Relaxed structures from a DFT study of the ligand transfer F* + HCl → Cl* + HF, which hands Cl to a top Al atom (originally bonded to 5 F) on α-AlF3(11-20)

They can include metastable forms and reference structures, such as a clean host or a free molecule. Learned potentials proposed many of the starting structures, and made any amorphous part.

A slab (Al32ClF96H), relaxed in r2SCAN+rVV10 with the first 20 atoms held:
130
Lattice="11.8504 0 0 4.3882 11.694 0 0 0 22.5" pbc="T T F"
F 0.965 1.328 6.005
F 8.915 1.521 6.021
F 5.028 4.251 6.005
F 12.96 4.435 6.013
F 9.062 7.156 6.022
F 5.164 7.356 6.008
F 13.143 10.1 6.006
F 9.213 10.267 6
F 6.961 2.878 6.901
F 11.018 5.801 6.902
F 15.077 8.724 6.902
F 7.287 11.648 6.902
Al 1.901 1.391 7.354
Al 7.961 1.445 7.357
Al 5.964 4.315 7.354
Al 12.016 4.366 7.356
Al 10.017 7.234 7.358
Al 4.225 7.288 7.355
Al 8.283 10.21 7.353
Al 14.081 10.161 7.355
F 12.882 2.877 7.973
F 5.093 5.802 7.974
F 9.152 8.724 7.972
F 13.211 11.648 7.972
F 6.495 0.76 8.13
F 3.367 2.065 8.114
F 10.556 3.694 8.145
F 7.432 5 8.11
F 2.758 6.611 8.128
F 11.483 7.912 8.132
F 6.822 9.542 8.143
F 15.537 10.841 8.155
F 5.366 3.417 8.741
F 1.319 0.499 8.758
F 8.553 2.33 8.764
F 12.59 5.259 8.762
F 9.437 6.345 8.763
F 4.814 8.18 8.758
F 13.488 9.271 8.757
F 8.869 11.099 8.757
F 3.04 4.331 9.208
F 7.13 7.276 9.231
F 11.172 10.176 9.238
F 10.87 1.429 9.256
Al 3.936 2.842 9.645
Al 9.974 2.913 9.678
Al 8.002 5.775 9.651
Al 14.021 5.823 9.659
Al 12.068 8.695 9.668
Al 6.235 8.757 9.671
Al 16.144 11.636 9.691
Al 10.292 11.669 9.666
F 4.932 1.416 10.115
F 8.979 4.343 10.124
F 13.049 7.262 10.125
F 5.256 10.187 10.136
F 6.576 5.155 10.527
F 7.327 0.579 10.563
F 2.553 2.211 10.578
F 11.361 3.539 10.62
F 3.581 6.448 10.567
F 10.661 8.06 10.575
F 7.622 9.38 10.616
F 14.733 11.015 10.599
F 4.539 3.717 11.095
F 8.619 6.608 11.145
F 0.555 0.773 11.173
F 9.353 2.071 11.161
F 13.408 4.993 11.155
F 5.614 7.908 11.153
F 12.697 9.538 11.154
F 9.664 10.831 11.158
F 6.958 2.865 11.509
F 11.018 5.792 11.63
F 15.081 8.733 11.608
F 7.299 11.643 11.676
Al 7.929 1.448 12.034
Al 5.954 4.28 11.995
Al 4.2 7.282 12.047
Al 1.97 1.42 12.115
Al 12.019 4.377 12.101
Al 10.025 7.22 12.056
Al 8.27 10.206 12.099
Al 14.1 10.169 12.072
F 12.899 2.895 12.514
F 5.101 5.794 12.48
F 9.149 8.705 12.5
F 13.208 11.661 12.502
F 6.5 0.894 12.937
F 7.423 4.857 12.857
F 3.381 2.042 12.99
F 2.776 6.723 12.969
F 11.438 7.803 12.965
F 15.512 10.745 13.003
F 10.602 3.832 13.062
F 6.892 9.594 13.08
F 5.401 3.45 13.463
F 1.34 0.616 13.612
F 8.5 2.26 13.574
F 12.651 5.159 13.621
F 9.405 6.42 13.584
F 4.78 8.077 13.575
F 13.508 9.371 13.599
F 8.877 10.973 13.627
F 11.194 10.203 13.684
F 10.856 1.446 13.778
F 7.116 7.229 13.864
F 3.146 4.426 13.989
Al 7.917 5.699 14.292
Al 12.015 8.727 14.345
Al 10.352 11.686 14.348
Al 9.95 2.891 14.397
Al 2.229 5.908 14.435
Al 6.175 8.729 14.443
Al 16.122 11.654 14.389
Al 3.98 2.859 14.53
F 12.963 7.277 14.824
F 5.266 10.212 14.849
F 4.956 1.363 14.868
F 8.93 4.361 14.862
F 6.695 5.328 15.432
F 2.677 2.439 15.482
F 7.001 0.058 15.628
H 5.67 4.413 15.709
F 11.023 8.685 15.662
F 15.189 11.581 15.74
F 10.723 2.906 15.843
F 4.973 3.722 15.877
F 6.838 8.535 15.935
Cl 3.418 6.343 16.13
